Ir₅V (100) surface (Cmmm, #65), film thickness 5.7 Å by r2SCAN meta-GGA -> density of states within about 0.2 eV of the Fermi energy 1.172 states/eV per atom
RhFeSrAs₂ (100) surface (I4̄m2, #119), film thickness 6.0 Å by DFT (PBEsol) -> density of states within about 0.2 eV of the Fermi energy 0.711 states/eV per atom, spin polarization P close to the Fermi level -29.38 %, largest local magnetic moment (spin contribution) 1.973 Bohr magnetons
In₅Ir₂Ba (Immm, #71) by r²SCAN-L -> density of states within about 0.2 eV of the Fermi energy 0.504 states/eV per atom
MnBiSe₃ (P2₁/m, #11) by DFT (PBEsol) -> density of states within about 0.2 eV of the Fermi energy 0.566 states/eV per atom, spin polarization P close to the Fermi level -6.51 %, largest local magnetic moment (spin contribution) 2.929 Bohr magnetons
Pd₂Cr₂C (101̄1) surface (R3̄m, #166), film thickness 9.6 Å by DFT (PBEsol) -> density of states within about 0.2 eV of the Fermi energy 1.011 states/eV per atom, spin polarization P close to the Fermi level 12.29 %, largest local magnetic moment (spin contribution) 1.678 Bohr magnetons
WPtNi (I4mm), (100) surface, 5.4 Å film by DFT (PBEsol) -> density of states within about 0.2 eV of the Fermi energy 1.234 states/eV per atom
Sn₂Ga₃RhY₃, (101̄0)-cut slab, thickness: approx. 12 Å, indexing: ordered cell by optB86b-vdW -> density of states within about 0.2 eV of the Fermi energy 0.525 states/eV per atom
Ta₂CSb₂ (R3̄m, #166) by r²SCAN+rVV10 -> density of states within about 0.2 eV of the Fermi energy 0.422 states/eV per atom
MoCo2 (Cmcm) by HSE06 hybrid DFT -> density of states within about 0.2 eV of the Fermi energy 0.592 states/eV per atom
La4Pd2Sn5 (C2/m), (110) surface, 8.6 Å film by vdW-DF-C09 -> density of states within about 0.2 eV of the Fermi energy 0.679 states/eV per atom
TiTa2Nb2 (C2/m), (100) surface, 13.4 Å film by HSE06 hybrid DFT -> density of states within about 0.2 eV of the Fermi energy 0.950 states/eV per atom
In₂Sc₃Se₆ (010) surface (C2/m, #12), film thickness 17.3 Å by HSEsol -> density of states within about 0.2 eV of the Fermi energy 0.233 states/eV per atom
AlGaTi₄N₂ (P6̄m2, #187) by r2SCAN meta-GGA -> density of states within about 0.2 eV of the Fermi energy 0.426 states/eV per atom
GdCuGa3 (I4mm), (100) surface, 6.1 Å film by r2SCAN meta-GGA -> density of states within about 0.2 eV of the Fermi energy 0.480 states/eV per atom, spin polarization P close to the Fermi level 13.20 %, largest local magnetic moment (spin contribution) 6.879 Bohr magnetons
CuAgHf₂ (110) surface (P4mm, #99), film thickness 9.4 Å by GAM -> density of states within about 0.2 eV of the Fermi energy 0.654 states/eV per atom
Y4RuCu3 (P4/mmm), (110) surface, 4.8 Å film by BEEF-vdW -> density of states within about 0.2 eV of the Fermi energy 0.860 states/eV per atom